Calculated properties

formula	system	functional	remark	nuclear quadrupole coupling constant C_Q of ²H [MHz]	EFG tensor asymmetry
InGaZnO4 in the amorphous phase	H atom (neighbours Zn at 1.72 Å (which has 3 O), Zn at 1.72 Å (4 O); nearest O at 2.55 and 2.61 Å) at an O vacancy holding two H (charge 0; as two H on metals; the missing O was bonded to 1 Ga and 3 Zn; nearest metals Zn at 1.7 Å, Zn at 1.9 Å, Zn at 2.5 Å, Ga at 3.1 Å and In at 3.4 Å)	r2SCAN meta-GGA	such values missed their lab check, which had only other elements; a learned potential made the glass; the sign means little, as η is near 1	-0.032	0.99
In2O3 in the amorphous phase	H atom (neighbours In at 1.98 Å (which has 5 O), In at 2.18 Å (5 O); nearest O at 2.75 and 2.85 Å) at an O vacancy holding one H (charge +1; as H on metal; the missing O was bonded to 3 In; nearest metals In at 2.0 Å, In at 2.2 Å, In at 2.5 Å, In at 3.2 Å and In at 3.7 Å)	LAK on r²SCAN geometries	such values missed their lab check, which had only other elements; a learned potential made the glass	0.028	0.85